DFT results

## Ru(0001), with a full layer of H in fcc hollows, C atom (in C4H10AlO; bonded to 3 H and Al) of reacted AlMe2(OiPr) (split into C4H10AlO (on Ru) and CH4 (with H from the slab, with no bond to the surface)), coverage 0.99 per nm²
r2SCAN on r2SCAN+rVV10 geometries results
remark: other products may be lower
ground-state Bader charge of C: -0.76 e
final-state Bader charge of C, including the core-hole charge: -1.36 e
Bader electrons gained by the adsorbate upon core-hole creation (overestimates the charge transfer): 0.45

## OH-terminated m-HfO₂(1̄11) (terminal OH: 2.3 nm⁻², bridging OH: 2.3 nm⁻²), C atom (in C6H18HfN3O3; bonded to 2 H, N and O) of the adsorbed product of the step O-Hf(NMe2)3* + O3 → O-Hf(NMe2)2(NMeCH2-OOOH)* (earlier: Hf(NMe2)4 binds at O-H and loses NMe2 as HNMe2), coverage 0.76 per nm²
r2SCAN on r2SCAN+rVV10 geometries results
remark: the product may have lower forms
ground-state Bader charge of C: 0.83 e
final-state Bader charge of C, including the core-hole charge: -0.26 e
Bader electrons gained by the adsorbate upon core-hole creation (overestimates the charge transfer): 0.17

## α-cristobalite SiO₂ (101) with silanol number α_OH = 4.9 nm⁻² (single silanols), C atom (in C2H5F4W; bonded to 2 H, C and W) of the adsorbed product of the step O-WF5* + BEt3 → O-WEtF4* + BEt2F (earlier: WF6 binds at O-H and loses F as HF), coverage 0.61 per nm²
r2SCAN on r2SCAN+rVV10 geometries results
remark: the product may have lower forms
ground-state Bader charge of C: -0.35 e
final-state Bader charge of C, including the core-hole charge: -1.20 e
Bader electrons gained by the adsorbate upon core-hole creation (overestimates the charge transfer): 0.14

## Rh(111) (clean surface), C atom (in CO; bonded to O, and to 3 Rh of the surface; one of 2 alike) of reacted W(CO)6 (split into C4O4W (on Rh) and 2 × CO (on Rh)), coverage 1.01 per nm²
r2SCAN on r2SCAN+rVV10 geometries results
remark: other products may be lower
ground-state Bader charge of C: 0.77 e
final-state Bader charge of C, including the core-hole charge: 0.07 e
Bader electrons gained by the adsorbate upon core-hole creation (overestimates the charge transfer): 1.16
max–min spread in initial-state C 1s chemical shifts among like atoms: 0.07 eV

## AlN(0001), with NH2 on three in four of the top Al atoms and NH3 on the rest, C atom (in C4HF5; bonded to 2 F and C) of reacted hexafluorobutadiene (split into C4HF5 (with H from the slab, on N) and F (with no bond to the surface)), coverage 1.00 per nm²
r2SCAN on r2SCAN+rVV10 geometries results
remark: the slab has an unscreened polarization field; other products may be lower
ground-state Bader charge of C: 0.94 e
final-state Bader charge of C, including the core-hole charge: 0.24 e
Bader electrons gained by the adsorbate upon core-hole creation (overestimates the charge transfer): 0.30

## sapphire (Al₂O₃), complex formed by interstitial oxygen and carbon on the aluminum site, charge -1, atom: C with 3 O at 1.17 to 1.41 Å, part of the defect
r2SCAN meta-GGA results
ground-state Bader charge of C: 2.14 e

## bare Al(111), C atom (bonded to 3 H and Si; one of 3 alike) of intact adsorbed SiMe3(NMe2), coverage 0.91 per nm²
r2SCAN on r2SCAN+rVV10 geometries results
ground-state Bader charge of C: -0.76 e
max–min spread in initial-state C 1s chemical shifts among like atoms: 0.23 eV

## gaseous trimethyl(methylcyclopentadienyl)platinum (Pt(MeCp)Me3), C atom (bonded to 3 C and Pt), isolated molecule
r2SCAN on r2SCAN+rVV10 geometries results
ground-state Bader charge of C: -0.10 e
final-state Bader charge of C, including the core-hole charge: -1.19 e